DFT results

At the GGA-PBEsol level, the band of the bend of NH bonded to Hf and Si (one mode per cell) at the reacting site after the step N-H* + HfCl4 → N-HfCl3* + HCl on α-cristobalite SiO2(101) surface with 4.9 NH2/nm² (cell area 1.6 nm²) (remark: not checked against measurements; one of several forms of this termination; the product may have lower forms) shows an integrated IR absorption intensity per cell, polarised along the surface normal of 110 km/mol.